First-principles data

Q: What does rSCAN give for cubic zinc telluride (-1.5% biaxial strain in the (110) plane)?
A: The average electron effective mass is 0.12 m0.
Experimentally, unstrained ZnTe (cubic (Td), F-43m) has an electron mass of 0.12 m_e (single crystal).

Q: What does DFT (PBEsol) give for B4 magnesium selenide (+2% biaxial strain in the (0001) plane, other dimensions held)?
A: The average electron effective mass is 0.18 m0.

Q: What does DFT (PBEsol) give for zinc blende cadmium(II) telluride (at 4 GPa)?
A: The average electron effective mass is 0.07 m0.
Measurements on CdTe (zincblende, F-43m) at ambient pressure find an electron mass of 0.096 m_e (298 K).

Q: What does LAK give for BaBe2N2 (I4/mcm) (remark: doubtful)?
A: The average electron effective mass is 0.48 m0.

Task: estimate the DFT (PBE) result for MgO2Zn (P4/mmm, #123) (+2.4% biaxial strain in the (001) plane).
Answer: average electron effective mass 0.23 m0

Q: What does r2SCAN meta-GGA give for cubic K3Bi (Fm-3m) (at 1.5 GPa)?
A: The average electron effective mass is 0.13 m0.

Task: estimate the DFT-LDA result for zinc blende aluminium arsenide (F-43m, #216).
Answer: average electron effective mass 0.31 m0
Experimentally, it has an electron mass of 0.71 m_e (density-of-states, X minimum).

Q: What does GLLB-SC give for zinc blende aluminum monophosphide (-1% uniaxial strain along [001]) (remark: doubtful: the result may have an error that comes from the set-up or the analysis)?
A: The average electron effective mass is 0.35 m0.

Q: What does DFT-LDA give for famatinite-type InGa3P4 (I-42m) (remark: doubtful)?
A: The average electron effective mass is 0.10 m0.

Q: What does RPBE give for Al2As2InSb (I-4m2, #119)?
A: The average electron effective mass is 0.05 m0.

Task: estimate the DFT (PBE) result for AlBN2 (P3m1, #156) (-0.75% uniaxial strain along [1-100]) (remark: doubtful).
Answer: average electron effective mass 0.50 m0

Q: What does DFT (PBEsol) give for MgSe3Zn2 (I-4m2, #119)?
A: The average electron effective mass is 0.12 m0.

Task: estimate the DFT (PBE) result for antifluorite Li2S (Fm-3m) (+1.2% biaxial strain in the (111) plane).
Answer: average electron effective mass 0.40 m0

Q: What does r2SCAN+rVV10 give for wurtzite cadmium(II) selenide (P63mc, #186) (-3% biaxial strain in the (0001) plane)?
A: The average electron effective mass is 0.10 m0.
Experimentally, unstrained CdSe (P63mc) has an electron mass of 0.13 m_e (mean value).

Task: estimate the LDA (VWN) result for α-alane (aluminum trihydride) (at 10 GPa).
Answer: average electron effective mass 0.33 m0

Task: estimate the DFT (PBEsol) result for 3R-copper aluminum dioxide (+1.5% uniaxial strain along [11-20], other dimensions held).
Answer: average electron effective mass 0.68 m0

Q: What does r2SCAN meta-GGA give for zinc-blende SiGe (F-43m) (-0.5% biaxial strain in the (001) plane)?
A: The average electron effective mass is 0.26 m0.

Task: estimate the PBEsol+D3(BJ) result for AlB2N3 (I-4m2, #119) (+1% biaxial strain in the (100) plane, other dimensions held).
Answer: average electron effective mass 0.43 m0

Q: What does SCAN give for antifluorite dipotassium telluride (+2% uniaxial strain along [001], other dimensions held)?
A: The average electron effective mass is 0.31 m0.

Q: What does DFT (PBE) give for zinc monoxide (F-43m, #216) (at 9 GPa)?
A: The average electron effective mass is 0.14 m0.
In the lab, ZnO (P63mc) at ambient pressure shows an electron mass of 0.28 m_e (density-of-states).

Task: estimate the DFT-LDA result for Al2AsSb (P-4m2, #115) (+1.5% biaxial strain in the (001) plane, other dimensions held).
Answer: average electron effective mass 0.09 m0

Task: estimate the AM05 result for zinc blende ZnS (F-43m, #216) (at 4.5 GPa).
Answer: average electron effective mass 0.18 m0
In the lab, ZnS (zincblende, F-43m) at ambient pressure shows an electron mass of 0.34 m_e (average mass at zone centre).

Q: What does DFT (PBE) give for rock salt lithium iodide (+1.5% biaxial strain in the (001) plane, other dimensions held) (remark: doubtful: the result may owe much to the strain of another method's geometry)?
A: The average electron effective mass is 0.57 m0.

Task: estimate the r2SCAN meta-GGA result for calcite-type scandium orthoborate.
Answer: average electron effective mass 1.48 m0